r²SCAN gives HfTiCo2B6 (C2/m) (m/n superlattice, m = 2, n = 2) a mean distance from Ti to its 12 nearest neighbours of 2.395 Å and a mean distance from Hf to its 12 nearest neighbours of 2.424 Å.